a 3-atom Bi cluster on bare Ge(100), with buckled dimers (p(2×2)), lowest heaped or upright form by r2SCAN+rVV10 => minimum Bi-Bi interatomic distance in the cluster 2.97 Å, shortest distance to a surface Ge atom 2.81 Å, net Bader charge of the cluster 0.32 e, Hirshfeld-partitioned net spin moment on the supported cluster 0.9 μ_B, metal–support adhesion energy of the whole cluster, with the free cluster held in its adsorbed shape (positive if bound) 4.44 eV